First-principles data

According to HSE06, Ba2TiSnO6 in Amm2 has a calculated widest gap near the Fermi level of 3.816 eV and a calculated gap between filled and empty levels of 3.816 eV.